Simulation summary

HfZr5NbN7 (R3m), neutral Hf on the Zr site (site 4 of 5), cell size N_atoms = 42
functional: r²SCAN
average outward displacement of the defect's nearest neighbors: -0.037 Å
maximum host-atom displacement: 0.038 Å

Li3BiO4 (P2/c), neutral O vacancy (5-fold site), 32-atom cell
functional: r²SCAN
average outward displacement of the defect's nearest neighbors: 0.109 Å
maximum host-atom displacement: 0.325 Å

WIr7 (Fm-3m), neutral Ir on the W site, cell size N_atoms = 32
functional: r²SCAN
average outward displacement of the defect's nearest neighbors: 0.015 Å
maximum host-atom displacement: 0.015 Å

ordered In0.125Ga0.375Al0.5P (R3m), neutral P monovacancy (site 8 of 8), cell size N_atoms = 48
functional: r²SCAN
average outward displacement of the defect's nearest neighbors: -0.276 Å
maximum host-atom displacement: 0.433 Å

Ge5Si7C4 (P1), neutral Ge vacancy (site 4 of 5), 32-atom cell
functional: r²SCAN
remark: doubtful: a label or description may not fit the structure that was computed
average outward displacement of the defect's nearest neighbors: -0.595 Å

ordered MgGa0.5Al1.5O4 (R3m), neutral Mg on the Al site, cell size N_atoms = 56
functional: r²SCAN
average outward displacement of the defect's nearest neighbors: 0.118 Å
maximum host-atom displacement: 0.139 Å

La5Sb3Br (P6_3/mcm), neutral La monovacancy (8-fold site), cell size N_atoms = 36
functional: r²SCAN
average outward displacement of the defect's nearest neighbors: 0.032 Å
maximum host-atom displacement: 0.113 Å

Zr5Rh2Pt (Fmmm), neutral Rh monovacancy, cell size N_atoms = 32
functional: r²SCAN
average outward displacement of the defect's nearest neighbors: -0.117 Å
maximum host-atom displacement: 0.815 Å

ordered Mg0.4Zn0.6S0.2Se0.8 (R3m), neutral Se monovacancy (next to 4 Mg), cell size N_atoms = 40
functional: r²SCAN
average outward displacement of the defect's nearest neighbors: -0.267 Å
maximum host-atom displacement: 0.292 Å

VFe4Al3 (P4/mmm), neutral Fe monovacancy (8-fold site), cell size N_atoms = 32
functional: r²SCAN
remark: doubtful
average outward displacement of the defect's nearest neighbors: 0.041 Å
maximum host-atom displacement: 0.086 Å

Ni2Al9 (P2_1/c), neutral Al on the Ni site, cell size N_atoms = 44
functional: r²SCAN
average outward displacement of the defect's nearest neighbors: 0.139 Å
maximum host-atom displacement: 0.459 Å

PbSi5Ge6 (P3m1), neutral Ge monovacancy (site 2 of 6), cell size N_atoms = 36
functional: r²SCAN
remark: doubtful: the cell's symmetry or starting geometry may have kept it from a lower structure
average outward displacement of the defect's nearest neighbors: -0.351 Å
maximum host-atom displacement: 0.425 Å